Q: What does HSE06 give for yttrium substituting for aluminum paired with a vacancy on the nitrogen sublattice (YAl–VN) in wurtzite AlN (charge -2, spin 1/2, about Cs symmetry, nucleus: N with 4 Al at 1.88 to 1.90 Å, 6.43 Å from the atom with the most spin, mean of 2 alike)?
A: The principal component of A(¹⁴N) with the smallest absolute value is 1.70 MHz, the ¹⁴N A-tensor eigenvalue of intermediate magnitude is 1.72 MHz, the largest-magnitude principal component of the nitrogen-14 hyperfine interaction is 2.24 MHz and the core-polarization contribution to the ¹⁴N isotropic hyperfine coupling constant is -0.11 MHz.

Task: estimate the HSE06 result for cadmium substituting for gallium paired with cadmium substituting for gallium (CdGa–CdGa) in wurtzite GaN (space group P6₃mc) (charge +1, spin 3/2, about C1 symmetry, nucleus: N with 2 Ga at 1.90 to 1.91 Å and 2 Cd at 2.14 to 2.17 Å, with the most spin).
Answer: principal component of A(¹⁴N) with the smallest absolute value -1.75 MHz, ¹⁴N A-tensor eigenvalue of intermediate magnitude -2.82 MHz, largest-magnitude principal component of the nitrogen-14 hyperfine interaction 22.1 MHz and core-polarization contribution to the ¹⁴N isotropic hyperfine coupling constant -9.65 MHz